r²SCAN predicts that NbRh2 (space group Cmmm) has a heat of formation of -0.55 eV atom⁻¹.